Computed values

Formula & Space group & System & Theory & Remark & Result \\
\hline
cubic Y2O3 & Ia-3 & Sc on Y's site, charge +1, spin 1/2, on the Y site with 6 O at a mean 2.28 Å, about C1 symmetry, nucleus: Y with 6 O at 2.22 to 2.34 Å, 2.34 Å from the atom with the most spin & r²SCAN on HSE06 geometries & the isotropic part lacks core polarization & isotropic HFCC of ⁸⁹Y 7.33 MHz; Y-89 axial HFCC b (A∥ = a_iso + 2b) -0.61 MHz \\
wurtzite AlN alloyed with Zn and Si at 16.7% and 16.7% of the cation sites, respectively & - & (0001) film with ε_xx = ε_yy = -3% in the film plane, one Al32Zn8Si8N48 SQS supercell, all dipoles reversed together via the layered hexagonal structure & r²SCAN+rVV10 & this method missed its lab check; real films switch at far lower fields & forward-switching intrinsic E_c, from the steepest gradient of the energy–polarization path 61.3 MV/cm; theoretical intrinsic coercivity from the steepest slope of the polarization-reversal path, backward 63.4 MV/cm \\